Task: estimate the ωB97M-V/SMD//B3LYP-D4 with no outer waters result for aqueous [VF2(OH)(H2O)3] (octahedral, triplet).
Answer: Wiberg bond index (WBI) between V and F 0.51, Wiberg bond index (WBI) between V and the hydroxo ligand 0.77, smallest Wiberg bond order among the V–OH2 bonds 0.20 and largest Wiberg index between vanadium and any aqua ligand 0.27

Task: estimate the HSE06-D3(BJ)//r2SCAN+rVV10 result for the reaction CH3* → CH2* + H* (decomposition of an adsorbed fragment; the group's H moves to a surface Si atom that is bonded to its site, and its C atom bonds to a surface Si atom that is bonded to its site) at neighbouring atoms of two dimers in one row (Si-CH3 and Si-H) on otherwise clean Si(001)-2×1 (2.36 nm² cell) (remark: its k-points omit Γ, so the gap may be too wide).
Answer: theoretical thin-slab band gap including surface states before the reaction 0.91 eV, pre-reaction HOMO level of the slab relative to E_vac -5.27 eV, E_LUMO − E_vac of the slab before reaction -4.36 eV and theoretical thin-slab band gap including surface states at the transition state 0.77 eV

Task: estimate the HSE06 (partly with r2SCAN force constants) + T-matrix and Boltzmann transport result for an arsenic substitutional on zinc in rhombohedral ZnInGaO4 (IGZO) (R3m, No. 160) (ordered model, q = +3, n_def = 1×10²⁰ cm⁻³, without phonon-carrier scattering) (remark: the same calculation in r2SCAN missed its lab check on dopants that give free carriers; the real, disordered material conducts heat much less well).
Answer: mean phonon-defect scattering rate τ⁻¹ at 1.5 THz from the mass perturbation VM alone 0.012 ns⁻¹ and mean phonon-defect scattering rate τ⁻¹ at 4 THz from the mass perturbation VM alone 3.3 ns⁻¹

Task: estimate the transition-state theory with Eckart tunneling on PBE0-D3(BJ)//ωB97X-D3(BJ) result for the gas-phase ligand exchange CpNi(allyl) + BCl3 → CpNiCl + BCl2CH2CHCH2 (remark: not checked against measurements; spin-contaminated; needs a change of spin, so may be far slower).
Answer: singlet-channel log₁₀[k∞(100 °C)/(cm³ molecule⁻¹ s⁻¹)] -19.5, singlet-channel log₁₀[k∞(200 °C)/(cm³ molecule⁻¹ s⁻¹)] -18.6, singlet-channel log₁₀[k∞(300 °C)/(cm³ molecule⁻¹ s⁻¹)] -18.0 and singlet-channel log₁₀[k∞(400 °C)/(cm³ molecule⁻¹ s⁻¹)] -17.5

Q: What does LAK on r2SCAN geometries give for an O atom (bonded to 2 In and 2 Ga at 1.86 to 2.39 Å) in amorphous In-Ga-O with In:Ga = 2:1 (quenched, defect-free, sample ID 4) (remark: such values missed their lab check; a learned potential made the glass)?
A: The ¹⁷O quadrupolar coupling constant C_Q is -3.61 MHz.

Q: What does r2SCAN give for a Ga atom (neighbours O at 1.84, 1.84 and 1.86 Å; nearest metal Ga at 2.70 Å; 1.93 Å from the defect) with the most spin in its sphere at an O vacancy holding one H (charge 0; as H on metal; the missing O was bonded to 3 Ga and 1 Zn; nearest metals Ga at 1.6 Å, Ga at 1.9 Å, Ga at 2.0 Å, Zn at 2.6 Å and Ga at 3.5 Å) in amorphous Ga-Zn-O with Ga:Zn = 5:1 (remark: a learned potential made the glass; this form is never the stable one in HSE06)?
A: The l = 0 component of the spin population in the atom's PAW augmentation sphere is 0.105 electrons, the np↑ − np↓ within the atomic PAW sphere is 0.113 electrons and the local d spin magnetization in the PAW sphere is 0.014 electrons.

Q: What does r2SCAN molecular dynamics give for one impact of a neutral 75 eV Ar atom on uncovered Mo(110) substrate (0° off normal, aimed 0.1 Å from the uppermost Mo, initial line of flight 0.10 Å from top Mo and 1.47 Å from Mo at depth 2.1 Å, T_sub = 0 K, depth w.r.t. the uppermost host atom (+ below, − above)) (remark: one trajectory, not a mean)?
A: The potential energy change ΔV at 22.6 fs along the trajectory is 10.30 eV, the potential energy change ΔV at 30.3 fs along the trajectory is 13.85 eV, the potential energy change ΔV at 37.5 fs along the trajectory is 19.07 eV, the potential energy change ΔV at 44.8 fs along the trajectory is 16.07 eV, the potential energy change ΔV at 52.1 fs along the trajectory is 22.51 eV and the potential energy change ΔV at 95.5 fs along the trajectory is 36.15 eV.

Q: What does RPBE give for niobium cluster (n = 6) on a bare TaC(100) substrate (lowest-energy isomer identified, without surface reaction) (remark: the same calculation in r2SCAN+rVV10 missed its lab check; the program warned about an electronic state)?
A: The Eb/n relative to isolated adatoms (positive = attractive) is 1.57 eV, the energy to remove one atom from the cluster as an isolated adatom is 2.19 eV, the per-atom energy with the bulk metal as zero is 0.85 eV, the mean adsorption energy per atom relative to free atoms (positive = exothermic) is 5.53 eV, the binding energy relative to separate adsorbed clusters of 4 and 2 atoms (positive if bound) is 1.39 eV and the binding energy relative to separate adsorbed clusters of 3 and 3 atoms (positive if bound) is 3.06 eV.

Q: What does r2SCAN+rVV10 give for Ru(EtCp)2 adsorbed on bare GaN(10-10) (coverage 0.55 × 10¹⁴ cm⁻², molecular state) (remark: partly dissociated, with a bond stretched by over 18%)?
A: The net atoms-in-molecules (Bader) charge on the adsorbate is 0.24 e and the adsorption-induced vacuum level shift is -0.77 eV.

Task: estimate the rev-vdW-DF2 with HSE06 band edges result for an interstitial argon atom in α-gallium sesquioxide (R-3c, No. 167) (atoms exchanged with reservoirs of the pure elements) (remark: a lower state may be missing; not checked against measurements).
Answer: E_form (EF at midgap) 9.05 eV and most stable charge state with the Fermi level at midgap 0.00 e

Q: What does r2SCAN+rVV10 give for SiH2I2 adsorbed at the bare TiN(111) surface terminated by Ti atoms (coverage 1.08 per nm², reacted: split into SiH (on Ti), H (on Ti) and 2 × I (on Ti), 1 Si-H and 2 I-Si bonds opened) (remark: the program warned about an electronic state; may include a change of the slab's magnetic state; the slab's magnetism is unchecked; the slab's magnetism is probably much exaggerated)?
A: The d_min(I_ads-Ti_surf) is 2.77 Å, the d_min(Si_ads-Ti_surf) is 2.53 Å and the d_min(H_ads-Ti_surf) is 1.95 Å.

Q: What does r2SCAN + harmonic transition-state theory give for an added oxygen atom in amorphous MoN (ensemble average over cells, tunneling effects ignored) (remark: not checked against measurements; a most stable site has a host atom moved to another place, and a lower one may have been missed; an unconverged hop may be higher; mostly host atoms move at a saddle, so the prefactor is poor; leaves out a cell with no converged saddle; for H in metallic glasses such barriers are mostly above the measured ones; a learned potential made the glass; may be off by several orders of magnitude)?
A: The log10 of the diffusion coefficient in m²/s at 25 °C is -50.5, the log10 of the diffusion coefficient in m²/s at 100 °C is -41.7 and the log10 of the diffusion coefficient in m²/s at 400 °C is -26.0.

Task: estimate the RPBE on rescaled r2SCAN geometries result for a free-standing 2.99 nm thick (0001) film of Cu2Al3 (P-3m1) (30 atomic layers, both faces Al-terminated and cut 0.95 Å above the next Cu layer) (remark: run without spin, though it may be magnetic).
Answer: density of states at the Fermi level 0.361 states/(eV atom)

Task: estimate the r2SCAN ΔSCF on r2SCAN+rVV10 geometries result for a surface Hf atom (bonded to 6 O, and to O of the adsorbate; 1.1 Å below the adsorbate-free surface's top heavy atom) beside reacted HCOOH (split into CHO2 (on Hf) and H (on O)) on hydroxylated monoclinic HfO2(001) surface (7.6 bridging OH/nm²) (surface coverage 0.95 nm⁻²) (remark: its lab check passed, but had no case like this; its calibration, in a metal, may not carry over; other products may be lower; less sure for a transition metal in a compound).
Answer: Hf 4f7/2 core-level binding energy (CLBE, from the surface's pre-adsorption vacuum level, aligned to one measured peak) 21.81 eV

Task: estimate the HSE06 result for polar o-HfO2 co-doped on the cation sublattice with Sr (6.25%) and Nb (12.5%) (relaxed lattice parameters and positions (zero stress), one Hf26Nb4Sr2O64 SQS, no configurational averaging) (remark: not checked against measurements).
Answer: average ion-clamped dielectric constant ε∞ 4.53

Task: estimate the r2SCAN+rVV10//rev-vdW-DF2 result for Ru(cod)(CO)3 adsorbed on Ru(0001) precovered with 7.5 NH per nm² (1.59 nm² cell, cod: 1,5-cyclooctadiene) (remark: the same calculation in rev-vdW-DF2 missed its lab check on clean surfaces; it may split as it lands; a ligand is bound by another atom than usual; the layer has a lower arrangement that the search missed).
Answer: adsorption energy penalty vs. the clean surface (positive = weaker binding) 0.89 eV